Simulation summary

* C18H18ClN3O4 (space group P1): r²SCAN+rVV10 shifted to the HSE06 gap index of refraction at 41° to the a-axis for a wavelength of 589 nm 1.65, index of refraction at 589 nm for light polarized 51° from the c-axis 1.79, index of refraction at 589 nm for light polarized 41° from the c-axis 1.98
* TlGeBrF2 (space group P21/m): r²SCAN+rVV10 shifted to the HSE06 gap refractive index at 589 nm nearly normal to the ab plane 1.94, refractive index along the b axis at 589 nm 1.99, index of refraction at 5° to the a-axis for a wavelength of 589 nm 2.29
* potassium hexafluorotechnetate(IV) (space group P42/mnm): r²SCAN shifted to the HSE06 gap real part of the refractive index at 589 nm with the electric field perpendicular to c 1.45, n (E ∥ c, λ = 589 nm) 1.46
* Sc2V2O7 (space group C2/m): r²SCAN+U shifted to the HSE06 gap index of refraction at 18° to the a-axis for a wavelength of 589 nm 0.06, index of refraction at 589 nm for light polarized 28° from the c-axis 2.06, refractive index along the b axis at 589 nm 2.11